RPBE//rev-vdW-DF2 predicts that BO(ads) on W(110) (remark: the same calculation in rev-vdW-DF2 missed its lab check) has an E_f [BH3(g)/H2O(g)/H2(g) reference] of -2.08 eV.
r2SCAN+rVV10//rev-vdW-DF2 gives CNC(CH3)NC adsorbed on Rh(111) (remark: the same calculation in rev-vdW-DF2 missed its lab check; the slab's lower magnetic state isn't used) an E_f [CH4(g)/NH3(g)/H2(g) reference] of 5.27 eV.
rev-vdW-DF2 gives MoF surface species on a Mo3Si(110) slab with silicon termination (remark: this method missed its lab check) a reaction energy of formation from solid molybdenum, gaseous HF and gaseous H2 of -0.47 eV.
RPBE//rev-vdW-DF2 gives an adsorbed N atom on the Si-terminated HfSi(210) surface (b < c < a) (remark: the same calculation in rev-vdW-DF2 missed its lab check) an energy of formation from NH3(g) and H2(g) of -0.06 eV.
optB88-vdW//rev-vdW-DF2 predicts that Cu(cyclo[CH2CH2CHCHCH2CHCHCH])(hfac) adsorbed on Al-terminated θ-CuAl2(001) (hfac: hexafluoroacetylacetonate) (remark: the same calculation in rev-vdW-DF2 missed its lab check; a pose with a barely broken bond is lower; some starts fell apart, so it may be short-lived) has a ΔE_form, energy zero set by solid Cu and CH4, H2O, HF and H2 gases of 14.15 eV.
r2SCAN+rVV10//rev-vdW-DF2 predicts that CH3C(CH2)CH2(ads) on Ru(10-11) (remark: the same calculation in rev-vdW-DF2 missed its lab check) has an energy of formation from CH4(g) and H2(g) of 1.85 eV.
optB88-vdW//rev-vdW-DF2 gives AlHCp adsorbed on Al-terminated γ-TiAl(110) (remark: the same calculation in rev-vdW-DF2 missed its lab check) a reaction energy of formation from solid aluminum, gaseous CH4 and gaseous H2 of 4.47 eV.
optB88-vdW//rev-vdW-DF2 gives CH3O on the silicon-terminated PtSi(011) surface, Miller index referred to axes b < a < c (remark: the same calculation in rev-vdW-DF2 missed its lab check) an E_f [CH4(g)/H2O(g)/H2(g) reference] of -0.56 eV.
r²SCAN predicts that interstitial H near Si3N4-covered polar faces of Al0.25Ga0.75N (1.2 Å into the Al0.25Ga0.75N from interface 1, the metal face, (0001), of Al0.25Ga0.75N against Si3N4, bonded to 1 N at charge +1, bonded to 2 Al + 1 Ga at charge -1, Fermi level at the VBM of Al0.25Ga0.75N, against H2 molecules) (remark: one site in one model; not checked against measurements) has a defect formation energy in charge state +1 of -0.42 eV.
HSE predicts that (O2)_i in amorphous In–Ga–Zn–O (In:Ga:Zn = 1:1:2) (at a site beside a void where it rests at charge 0 as a triplet O2 molecule, with O bonded to no metal, and O bonded to no metal, Fermi level at the conduction band minimum, against O2 gas) (remark: a learned potential made the glass; not checked against measurements, and a related check on crystals missed; without dispersion; one site in one model) has a formation energy in charge state 0 of 1.33 eV, a formation energy in charge state -1 of 0.97 eV and a formation energy in charge state -2 of 0.64 eV.
HSE gives the F-for-O substitution in amorphous Ga-Zn oxide with 1 Ga to every 5 Zn (mean over sites, Fermi level at the conduction band minimum, against ½F2 and ½O2) (remark: a learned potential made the glass; not checked against measurements) a formation energy in charge state +1 of -0.51 eV.
RPBE//rev-vdW-DF2 predicts that Mo(HCl)(NH2) on β-Mo2N(001) with both Mo and N atoms in the terminating layer (remark: the same calculation in rev-vdW-DF2 missed its lab check; some starts fell apart, so it may be short-lived) has a formation energy ΔEf with respect to solid molybdenum and gaseous HCl, NH3 and H2 of 1.00 eV.
HISS predicts that N_O in a-InGaZnO4 (at an O site originally bonded to Ga at 1.85 Å, Zn at 2.05 Å, In at 2.16 Å, In at 2.55 Å, Fermi level at the conduction band minimum, against ½N2 and ½O2) (remark: a learned potential made the glass; not checked against measurements, and a related check on crystals missed; one site in one model) has a formation energy in charge state +1 of 6.17 eV and a formation energy in charge state -1 of 3.66 eV.
rev-vdW-DF2 predicts that Mo(acac)2 adsorbed on Mo(321) (acac: acetylacetonate) (remark: this method missed its lab check) has a formation energy ΔEf with respect to solid molybdenum and gaseous CH4, H2O and H2 of 5.10 eV.
RPBE//rev-vdW-DF2 gives atomic H adsorbed on Ni/Si-terminated NiSi(111) (remark: the same calculation in rev-vdW-DF2 missed its lab check) a ΔE_form, H2(g) reference of -0.53 eV.
RPBE//rev-vdW-DF2 gives CHCHCH on tetragonal MoSi2(112) with Si termination (remark: the same calculation in rev-vdW-DF2 missed its lab check) an energy of formation from CH4(g) and H2(g) of 4.06 eV.